DFT results

1. an As vacancy near the interface of Al2O3 on Ga-terminated GaAs(001), 4.7 Å into the GaAs from interface 1, the upper cation-terminated (001) face of GaAs against Al2O3, at a site bonded to 4 Ga: HSE06 (remark: one site in one model; a metastable level; this method missed its lab check) thermodynamic charge transition level ε(+1/0) referenced to the GaAs valence band maximum 0.71 eV, (+1/0) charge transition level below the CBM of GaAs 0.54 eV, thermodynamic transition level ε(+1/0) relative to the valence band maximum of amorphous Al2O3 3.46 eV, (+1/0) charge transition level below the CBM of amorphous Al2O3 1.98 eV, thermodynamic charge transition level ε(0/-1) referenced to the GaAs valence band maximum 0.66 eV, (0/-1) charge transition level below the CBM of GaAs 0.58 eV